Cr incorporated on the Si sublattice (Cr_Si) in alpha-quartz SiO₂ (charge +1, spin 1/2, about C2 symmetry, nucleus: Si with 4 O at 1.59 to 1.67 Å, 3.17 Å from the atom with the most spin, mean of 2 alike) was studied in HSE (remark: the isotropic part lacks core polarization), where its isotropic HFCC of ²⁹Si equals -4.05 MHz and its anisotropic part b of the silicon-29 hyperfine interaction (where A∥ = a + 2b) equals -0.77 MHz.
Interstitial Ru in diamond cubic Si (Fd-3m) (charge 0, spin 1, about Td symmetry, nucleus: Si with 4 Si at 2.35 to 2.36 Å, 4.52 Å from the atom with the most spin, mean of 12 alike) was studied in DD-PBE0 on HSE06 geometries (remark: the isotropic part lacks core polarization), where its isotropic HFCC of ²⁹Si equals -9.82 MHz and its anisotropic part b of the silicon-29 hyperfine interaction (where A∥ = a + 2b) equals -0.93 MHz.
An interstitial N atom next to P incorporated on the Si sublattice (Nᵢ–P_Si) in 4H-SiC (4H polytype, charge +1, spin 1/2, on the quasi-cubic site of Si, about C1 symmetry, nucleus: Si with 1 N at 1.72 Å and 3 C at 1.84 to 1.91 Å, 2.53 Å from the atom with the most spin, mean of 2 alike) was studied in DD-PBE0 on HSE06 geometries (remark: the isotropic part lacks core polarization), where its isotropic HFCC of ²⁹Si equals -71.7 MHz and its anisotropic part b of the silicon-29 hyperfine interaction (where A∥ = a + 2b) equals -5.13 MHz.
Within r²SCAN on HSE06 geometries, C on Si's site next to P on Si's site in beta-Si3N4 (P63/m) (charge 0, spin 1/2, about C1 symmetry, nucleus: Si with 4 N at 1.72 to 1.76 Å, 2.73 Å from the atom with the most spin) (remark: the isotropic part lacks core polarization) is found to have an isotropic HFCC of ²⁹Si of -50.1 MHz and an anisotropic part b of the silicon-29 hyperfine interaction (where A∥ = a + 2b) of -2.56 MHz.